DFT results

Substitutional Ag on the Si site in ilmenite-type MgSiO₃ (1 in 8) was studied in DFT (PBEsol), where its net spin moment of the cell equals 1 μB and its largest spin moment on one atom equals 0.347 μB.